Formula & System & Functional & Remark & Minimum bond distance r$_{min}$(C–H) [Å] & Maximum C–H bond length [Å] & Height above the topmost non-hydrogen atom of the adsorbate-free surface [Å] \\
\hline
Ru(0001)-p(2×2)-O (θ = 1/4, hcp sites) & C atom (bonded to 3 H and Ga; C-Ga 2.03 Å) of intact adsorbed GaMe3, coverage = 0.99/nm2 & r2SCAN+rVV10 & at best metastable, as a reacted form is lower & 1.09 & 1.13 & 1.5 \\